At the r²SCAN level, monoclinic Pt8B2P (space group C2/m) shows a nearest neighbours (Pt–B) of 2.06 Å and a nearest neighbours (Pt–P) of 2.33 Å. According to r²SCAN+rVV10, monoclinic Ag2GaTe3 (space group Cc) has a nearest neighbours (Ga–Te) of 2.60 Å and a nearest neighbours (Ag–Te) of 2.72 Å. According to r²SCAN, hexagonal Sc3Zr3CuTe2 (space group P-62m) has a nearest neighbours (Sc–Cu) of 2.63 Å and a nearest neighbours (Zr–Te) of 2.99 Å. According to r²SCAN, tetragonal LaCeCu2O2Te2 (space group P4mm) has a nearest neighbours (Ce–O) of 2.38 Å, a nearest neighbours (La–O) of 2.40 Å and a nearest neighbours (Cu–Te) of 2.64 Å. According to r²SCAN, orthorhombic La3RuSn2 (space group Pnma) has a nearest neighbours (Ru–Sn) of 2.75 Å, a nearest neighbours (La–Ru) of 2.87 Å and a nearest neighbours (La–Sn) of 3.21 Å. At the r²SCAN level, cubic Tb2Ru2O7 (space group Fd-3m) shows a nearest neighbours (Ru–O) of 2.00 Å and a nearest neighbours (Tb–O) of 2.20 Å. According to r²SCAN, tetragonal Pd15Cu4Au (space group P4/mmm) has a nearest neighbours (Pd–Cu) of 2.70 Å, a nearest neighbours (Pd–Pd) of 2.70 Å and a nearest neighbours (Pd–Au) of 2.74 Å. At the r²SCAN level, monoclinic ScPd6Sb2 (space group C2/m) shows a nearest neighbours (Sc–Pd) of 2.65 Å and a nearest neighbours (Pd–Sb) of 2.69 Å. According to r²SCAN, cubic HfRuRhGa (space group F-43m) has a nearest neighbours (Hf–Rh) of 2.70 Å, a nearest neighbours (Hf–Ru) of 2.70 Å and a nearest neighbours (Ru–Ga) of 2.70 Å. According to r²SCAN, orthorhombic Mo3Rh2Ir3 (space group Immm) has a nearest neighbours (Mo–Rh) of 2.70 Å, a nearest neighbours (Mo–Ir) of 2.72 Å and a nearest neighbours (Ir–Ir) of 2.73 Å. At the r²SCAN level, monoclinic Ca2Rh2In (space group C2/c) shows a nearest neighbours (Rh–Rh) of 2.53 Å, a nearest neighbours (Rh–In) of 2.66 Å and a nearest neighbours (Ca–Rh) of 2.99 Å. At the r²SCAN level, hexagonal Ti2Ge (space group P6_3/mmc) shows a nearest neighbours (Ti–Ge) of 2.60 Å and a nearest neighbours (Ti–Ti) of 2.68 Å. At the r²SCAN level, orthorhombic Ca3Ag9In2 (space group Immm) shows a nearest neighbours (Ag–Ag) of 2.72 Å, a nearest neighbours (Ag–In) of 2.82 Å and a nearest neighbours (Ca–Ag) of 3.20 Å. At the r²SCAN level, tetragonal ordered CaMg0.5Zn1.5Ge2 (space group P-4m2) shows a nearest neighbours (Zn–Ge) of 2.41 Å, a nearest neighbours (Mg–Ge) of 2.64 Å and a nearest neighbours (Ca–Zn) of 3.25 Å. At the r²SCAN level, rhombohedral CaHf(SO4)3 (space group R3c) shows a nearest neighbours (S–O) of 1.44 Å, a nearest neighbours (Hf–O) of 2.06 Å and a nearest neighbours (Ca–O) of 2.29 Å. At the r²SCAN level, orthorhombic LaRhGa2 (space group Cmcm) shows a nearest neighbours (Rh–Ga) of 2.61 Å and a nearest neighbours (La–Rh) of 2.80 Å.